| Formula | Space group | System | Theory | Result |
|---|---|---|---|---|
| sodium cadmium iodide (NaCdI3) | R-3 | - | DFT (PBEsol) | cell volume per atom 36 Å3/atom |
| C1 N4 Nb5 | R-3m | pressurized to 15 GPa | DFT-LDA | DOS near E_F (about ±0.2 eV) 0.409 states/eV per atom |
| Fe-Ru compound FeRu7 | Fm-3m | - | PET-OMat-S (machine-learned potential) | cell volume per atom 14 Å3/atom |
| aluminum tin selenide (Al4SnSe8) | R3m | - | PET-MAD-S 1.6 (machine-learned potential) | cell volume per atom 23 Å3/atom |